Computed values

| compound | functional | result |
|---|---|---|
| BiSe₂(10-1)/PbSe(100) interface | r2SCAN+rVV10 | work of separation 0.464 J/m²; shortest distance across 2.97 Å; interface dipole 0.667 eV |
| HfSiS(001)/TiN(100) interface | r2SCAN+rVV10 | work of separation 0.800 J/m²; shortest distance across 2.93 Å; contact potential 1.85 eV |